According to r2SCAN+rVV10, SnHgSe2 (space group P-6m2) has an average DOS within approximately ±0.2 eV of the Fermi level of 0.188 states/eV per atom. At the vdW-DF-cx level, Ta₃IrSi₄ (space group Pm) shows an average DOS within approximately ±0.2 eV of the Fermi level of 0.365 states/eV per atom. According to revPBE+D3, InGaNSb (space group R3m) has an average DOS within approximately ±0.2 eV of the Fermi level of 0.236 states/eV per atom and a ⟨vF⟩ of 4.322 10⁵ m/s. At the DFT-r2SCAN level, TiNbAl6 (space group C2/m) (+2% biaxial strain in the (100) plane) shows an average DOS within approximately ±0.2 eV of the Fermi level of 0.332 states/eV per atom. According to DFT-PBEsol, TaRuCoAl (space group P4mm) ((001) plane strained biaxially by +1.5%, remaining dimensions unchanged) has an average DOS within approximately ±0.2 eV of the Fermi level of 0.534 states/eV per atom, a ⟨vF⟩ of 3.236 10⁵ m/s, an E(ε) − E(0) of 9.659 meV/atom and an average in-plane stress (tensile positive) of 7.292 GPa. At the DFT-PBEsol level, MoP2 (space group C2/m) (-1% uniaxial strain along [010]) shows an average DOS within approximately ±0.2 eV of the Fermi level of 0.214 states/eV per atom, an E(ε) − E(0) of 1.390 meV/atom and a uniaxial tensile stress (negative in compression) of -3.067 GPa. At the DFT-r2SCAN level, SrTiPt2Ga2 (space group Imm2) shows an average DOS within approximately ±0.2 eV of the Fermi level of 0.669 states/eV per atom. According to DFT-PBEsol, Ni₃Sb (space group P6₃/mmc) has an average DOS within approximately ±0.2 eV of the Fermi level of 0.777 states/eV per atom.